Computed values

formula, space group, system, method, remark, calculated E_gap [eV]
CF5NS2, P-1, under biaxial strain of +1% in the (100) plane, r2SCAN0, -, 5.71
MoPt2Se5Te, Cm, "+1.5% uniaxial strain along [010], other dimensions held", hybrid DFT (HSE06), -, 0.51
FeIrAs, P-62m, -, DFT (PBEsol), -, 0.00
Ti2RuNiBi2, I-42d, using the Ti2RuNiSb2 cell parameters, HSE12s, -, 0.48
Cs2NiTeO6, P-3m1, under an applied pressure of 8 GPa, DD-RSH-CAM, -, 5.03
MoCo3, P-6m2, -, MVS, -, 0.00
IrAuS4, P2/m, +1.5% biaxial strain in the (001) plane, ωB97X, -, 5.59
CuSnGeO5, C2/c, using the CdSnGeO5 cell parameters, DFT (PBEsol), doubtful: the gap is so narrow that the bands may be crossed or inverted, 0.04
As4TeO7, P-1, -, B1WC, -, 2.59
Pb3SnSeSTe2, Pm, "Pm chemical order, 40% hetero-pairs", vdW-DF3-opt1, -, 0.52
Cs4AuH3, Pmmm, -, hybrid DFT (HSE06), -, 2.49
Cu9Hg2Ge, P4/mmm, -, HISS, -, 0.00